A 2D sheet of MnSeF (P3m1) (2 layers) was studied in r2SCAN meta-GGA, where its magnetic moment equals 1.33 μB per atom.
MnNi2Zn (Fm-3m) was studied in HSE06 hybrid DFT, where its density of states within about 0.2 eV of the Fermi level equals 0.184 states/eV per atom, its spin polarisation near the Fermi level equals 28.55 % and its largest spin moment on one atom equals 3.987 μB.
Within DFT (PBEsol), full-Heusler HfCo2Sn (remark: doubtful) is found to have a spin polarisation near the Fermi level of -23.31 %.
A chlorine dopant on a tellurium site (Cl_{Te}) (next to 4 Te and 2 Zr) in zirconium pentatelluride (ZrTe5) (Cmcm) (1 in 30) was studied in HSE06+D3(BJ), where its calculated gap between filled and empty levels equals 0.000 eV.
Mg2Pd (I4_1/amd) was studied in MS-PBEl, where its density of states within about 0.4 eV of the Fermi level equals 0.388 states/eV per atom.
The (11-20) surface plane of Au3Ag (P-6m2) (5.7 Å film) was studied in DFT-LDA, where its work function equals 5.13 eV.
Within r2SCAN meta-GGA, the (010) surface of Ta3Mo2Rh (Cmmm) (20.1 Å film) is found to have a mean distance to the nearest neighbour of 2.727 Å, a distance between the film's outermost nuclei of 17.85 Å and a shortest distance between two atoms of 2.678 Å.
A carbon dopant on an oxygen site (C_{O}) (next to 2 Sn) in lanthanum stannate (La2Sn2O7) (Fd-3m) (1 in 28) was studied in HSE06 hybrid DFT (remark: doubtful: two programs disagree under PBEsol), where its largest spin moment on one atom equals 1.178 μB.
A neutral sulfur interstitial (S_{i}) in Mg2Cd5STe6 (Cm) (28-atom cell) was studied in HSEsol, where its calculated widest gap near the Fermi level equals 1.937 eV and its calculated gap between filled and empty levels equals 1.937 eV.
The (001) surface of Ba7Sb4O (C2/m) (9.7 Å film) was studied in HISS+SOC, where its calculated band gap equals 1.66 eV.
Ti6C2N (P4_2/mnm) was studied in DFT (PBEsol), where its density of states within about 0.4 eV of the Fermi level equals 0.609 states/eV per atom.
A gallium dopant on a zinc site (Ga_{Zn}) (10-fold site) in LuZn12 (C2/m) (1 in 24) was studied in r2SCAN meta-GGA, where its substitution energy equals 0.27 eV.
The (110) surface plane of vanadium monoboride (VB) (I4_1/amd) (5.3 Å film) was studied in DFT (PBEsol), where its surface energy equals 3.75 J/m².
The (110) surface plane of NiSn6Bi (C2/m) (10.3 Å film) was studied in HSE06 hybrid DFT, where its work function equals 4.23 eV.
Within DFT (PBEsol), Nb substituting for Ir (site 1 of 2) in TaIr (Pmma) (1 in 12) is found to have a density of states within about 0.4 eV of the Fermi level of 0.781 states/eV per atom.
Within HSE06 hybrid DFT, the (11-20) surface plane of RhPd2In6 (P-3m1) (8.9 Å film) (remark: doubtful: it includes the strain energy of another functional's geometry) is found to have a surface energy of 0.90 J/m².
The (100) surface plane of α-NbPt3 (6.8 Å film) was studied in r²SCAN+SOC, where its work function equals 5.11 eV.
A gallium dopant on a zinc site (Ga_{Zn}) (site 4 of 6) in MgZn3S2Se2 (P3m1) (1 in 18) was studied in r2SCAN meta-GGA (remark: doubtful), where its substitution energy equals 1.68 eV.
Within HISS, a tin dopant on a lead site (Sn_{Pb}) in Yb2Au2Pb (P4/mbm) (1 in 6) is found to have a density of states within about 0.4 eV of the Fermi level of 0.355 states/eV per atom.
Within HSE06 hybrid DFT, Cs2CdF4 (I4/mmm) is found to have a volume of 21.6 Å³ per atom.
Within TASK, Ni2HfGe2 (I4/mmm) is found to have a calculated band gap of 0.00 eV.
The (100) surface of stannite CuZn2InS4 (I-42m) (8.1 Å film) was studied in HSE06 hybrid DFT, where its electron affinity equals 3.31 eV.
Within DFT (PBEsol), the (110) surface of Heusler ZrNi2Ga (Fm-3m) (8.5 Å film) is found to have a density of states within about 0.2 eV of the Fermi level of 0.611 states/eV per atom.
Neutral argon at an interstitial site (Ar_{i}) in SrPtPoO6 (P312) (27-atom cell) was studied in r2SCAN meta-GGA, where its largest shift of a host atom equals 0.327 Å.